Calculated properties

one HCl molecule on free-standing monolayer h-BN with a triangular 16-atom hole (ten B and six N) whose 12 rim atoms are replaced by O, the relaxed defect's two sides differ, and one is called the upper, at the transition state for passing through by HSE06-D3(BJ) on r2SCAN+rVV10 geometries → calculated E<sub>g</sub> at Γ (112-atom periodic sheet) 6.04 eV
single HF molecule on free-standing 1H-MoS<sub>2</sub> monolayer with a nearest top-bottom pair of S vacancies, chemisorbed, molecule dissociated by r2SCAN+rVV10 (remark: one such state, which may not be the lowest) → calculated E<sub>g</sub> at Γ (79-atom periodic sheet) 0.86 eV
one Ne atom on free-standing monolayer h-BN with a triangular 16-atom hole (ten B and six N) whose 12 rim atoms are replaced by O, in its physisorption well on the upper side, the relaxed defect's two sides differing and one being called the upper by HSE06-D3(BJ) on r2SCAN+rVV10 geometries → calculated E<sub>g</sub> at Γ (112-atom periodic sheet) 6.05 eV